Computed values

SiMo4Ge7 (Pm, #6) | PET-OMAD-S (machine-learned potential) (remark: without LO-TO splitting) | highest-frequency Γ mode without LO–TO splitting 385 cm^-1